DFT results

HCOOH* → HCOO* + H* on Mo(110) precovered with 5.3 I/nm² (1.12 nm² cell) was studied in RPBE//rev-vdW-DF2 (remark: not checked against measurements), where its ΔrE for separately adsorbed species equals -1.28 eV. Within HSE06, an O vacancy plus S close to the interface between amorphous Al2O3 and β-phase Ga2O3(-201) (1.1 Å into the amorphous Al2O3 from interface 1) (remark: one site in one model) is found to have a total spin magnetisation in charge state +3 of 1 Bohr magnetons, a shortest bond length of the S atom, to O, charge state +3 of 1.544 Å, a net atomic charge on the S atom from IAO population analysis, charge state +3 of 0.67 e and a highest Hirshfeld atomic spin density, on S, q = +3 of 0.53 Bohr magnetons. Within r²SCAN, the Ga_{Al}-Vac_{N} associate in 2H-AlN (net spin 0 μB at charge +1 and 1 μB at charge 0) is found to have a mass-weighted atomic displacement between the relaxed +1 and 0 charge states of 1.91 amu^½ Å and a largest atom displacement on changing charge state, +1/0 of 0.16 Å. a cluster of 4 Al atoms on the bare RuO2(110) surface (lowest heaped or upright form) was studied in GGA-PBEsol (remark: the slab's magnetism may be an artefact), where its minimum Al-Al interatomic distance in the cluster equals 2.50 Å, its distance to the nearest surface O atom equals 1.75 Å, its Hirshfeld net spin population N↑ − N↓ of the cluster equals 0.0 Bohr magnetons and its cluster–support adhesion energy, E_adh (gas-phase cluster fixed in the adsorbed geometry as reference, positive for binding) equals 12.04 eV. Within r2SCAN+rVV10, the band of the C-C stretch of CH bonded to two C and Ru (mixed with the bend of CH bonded to two C and Ru; scissor of CH2 bonded to two C; one mode per cell) at the reacting site after the step Ru(chd)(CO)3 → Ru(chd)(CO)2* + CO (chd = 1,3-cyclohexadiene) on (0001)-oriented α-Al2O3 with a hydroxylated surface (15.3 bridging OH sites/nm²) (1.4 nm² cell) (remark: not checked against measurements; the product may have lower forms) is found to have an absolute IR intensity A per cell (E-field perpendicular to the surface) of 0.1 km/mol. Within PBEsol ΔSCF on r2SCAN+rVV10 geometries, a C atom (in C3H9Si; bonded to 3 H and Si; one of 3 alike) of the adsorbed product of the step SiMe3(NMe2) → SiMe3* + NMe2* on 0.5 ML O(3-fold hollow)/W(110)-(2×1) (coverage 0.88 per nm²) (remark: not checked against measurements; the product may have lower forms; the hole is probably overscreened in this small cell) is found to have a core-level C 1s binding-energy shift (relative to C bonded to 3 H and Si in gaseous SiMe3(NMe2), after adding the adsorbate-free surface's work function) of -0.18 eV. intergranular diffusion of Ru along the Σ9 (221)[1-10] symmetric tilt boundary in fcc Ir was studied in GGA-PBEsol (remark: the same calculation in r2SCAN missed its lab check), where its energy barrier for migration along [1-10] of the pair formed by Ru on an Ir site and an Ir vacancy equals 1.54 eV and its energy barrier for migration along [11-4] of the pair formed by Ru on an Ir site and an Ir vacancy equals 1.72 eV. Within RPBE-D3//r2SCAN+rVV10, H2 adsorbed on Cl-terminated Si(111), with one Cl on each top Si atom (coverage 0.87 per nm², intact) (remark: not checked against measurements) is found to have an Ead (negative values indicate attraction to the surface) of -0.05 eV. gaseous Co(acac)(CO) (name: (acetylacetonato)(carbonyl)cobalt) was studied in B2GP-PLYP-D3(BJ)//ωB97X-D3(BJ) (remark: not checked against measurements; spin-contaminated), where its vertical detachment energy of the anion equals 0.76 eV. Within transition-state theory on RPBE with PBEsol's prefactor, an isolated Hf adatom at the A-type step (square microfacet) of Ru(0001) (remark: the same calculation in r2SCAN+rVV10 missed its lab check on barriers) is found to have a step-edge diffusion hop rate per path along the lower side of the step at 25 °C of 190 s⁻¹, a step-edge diffusion hop rate per path along the lower side of the step at 100 °C of 20000 s⁻¹, a step-edge diffusion hop rate per path along the lower side of the step at 250 °C of 4.1e+06 s⁻¹ and a step-edge diffusion hop rate per path along the lower side of the step at 400 °C of 7.7e+07 s⁻¹. The Sn_{Si}-F_{i} associate in quartz (SiO2) (space group P3_221) (in its lowest form at each charge) was studied in HSE06 (remark: the supercell may bias an open shell's anisotropy; not checked against measurements), where its algebraically smallest eigenvalue of Pij, the elastic dipole tensor, in the 0 charge state (positive if the crystal expands) equals 2.0 eV, its second-largest principal component of the elastic dipole tensor for charge state 0 (positive if the defect expands the lattice) equals 4.7 eV and its maximum eigenvalue of the elastic dipole tensor Pij for q = 0 (positive = expansive) equals 12.2 eV. Within PBEsol on r2SCAN geometries, iron impurity atoms dissolved in ZrN (space group Fm-3m) (rich limits set by the pure elements or spontaneous vacancies, ignoring other compounds) (remark: not checked against measurements) is found to have an activation energy for interstitial diffusion at equilibrium under Zr-rich conditions, referenced to the most stable site of 3.74 eV and an activation energy for interstitial diffusion at equilibrium under N-rich conditions, referenced to the most stable site of 5.80 eV.